First-principles data

Crystal; Space group; Functional; Remark; ΔE_mix vs. R3 Pt3TeS4Se and R3 Pd3TeS4Se [meV atom⁻¹]
Pd2PtTeS4Se; P1; r²SCAN+rVV10; doubtful: it includes the strain energy of another functional's geometry; 4.005